When Ba2GeN4Si (I-4) is calculated with r²SCAN, the lowest optical-branch frequency at the BZ center (negative for an imaginary mode) is 109.6 cm^-1, the mean high-frequency relative permittivity is 5.662, the zero-frequency electronic refractive index (directional average) is 2.380 and the birefringence (ne − no) is -0.100. We ran LDA on Al4BiPSb2 (P-4m2) and found that its lowest optical-branch frequency at the BZ center (negative for an imaginary mode) is 42.87 cm^-1. When CdNiOS (P4/nmm) is calculated with r²SCAN, the lowest optical-branch frequency at the BZ center (negative for an imaginary mode) is 36.63 cm^-1. When GdInNi4 (F-43m) is calculated with SevenNet-0 (machine-learned potential), the lowest optical-branch frequency at the BZ center (negative for an imaginary mode) is 94.85 cm^-1. When Tl2Pb2S3 (C2/m) (-2% biaxial strain in the (001) plane) is calculated with r²SCAN+rVV10, the lowest optical-branch frequency at the BZ center (negative for an imaginary mode) is 38.56 cm^-1. We ran GGA-PBEsol on Mg2ZnCdSe4 (Cm) (+2% biaxial strain in the (010) plane) and found that its lowest optical-branch frequency at the BZ center (negative for an imaginary mode) is 44.16 cm^-1, its mean high-frequency relative permittivity is 6.010 and its zero-frequency electronic refractive index (directional average) is 2.452. When Pd2PtZr (P4/mmm) is calculated with HSEsol+SOC, the lowest optical-branch frequency at the BZ center (negative for an imaginary mode) is 132.9 cm^-1. We ran HISS on K2Li4PSb (Pmm2) and found that its lowest optical-branch frequency at the BZ center (negative for an imaginary mode) is 60.67 cm^-1.